Calculated properties

formula & case & theory & remark & result \\
\hline
gaseous Mo(PF3)2 & name: bis(trifluorophosphine)molybdenum & ωB97X-D3(BJ) & a ground state's spin is unsure & zero-point energy 0.578 eV \\
gaseous WH2F⁻ & quintet, anion of: fluorodihydridotungsten & ωB97X-D3(BJ) & - & zero-point energy 0.314 eV \\
gaseous Mo(PhEt)(CO)3⁺ & doublet, cation of: tricarbonyl(ethylbenzene)molybdenum & ωB97X-D3(BJ) & - & zero-point energy 5.055 eV \\
gaseous Ge(vinyl)⁻ & triplet, anion of: vinylgermanium & ωB97X-D3(BJ) & - & zero-point energy 1.091 eV; lowest harmonic wavenumber 250 cm-1; highest harmonic wavenumber 3158 cm-1 \\
gaseous Se(SiMe3)F & name: fluoro(trimethylsilyl)selenium & ωB97X-D3(BJ) & - & zero-point energy 3.116 eV \\
gaseous Ir(MeCp)2⁺ & singlet, cation of: bis(methylcyclopentadienyl)iridium & ωB97X-D3(BJ) & - & zero-point energy 6.229 eV \\
gaseous Ti(CF3)Cl3 & name: trichloro(trifluoromethyl)titanium & ωB97X-D3(BJ) & - & zero-point energy 0.485 eV; lowest harmonic wavenumber 50 cm-1; highest harmonic wavenumber 1174 cm-1 \\
gaseous HfCl(NMe2)2⁻ & singlet, anion of: chlorobis(dimethylamido)hafnium & ωB97X-D3(BJ) & - & zero-point energy 4.425 eV \\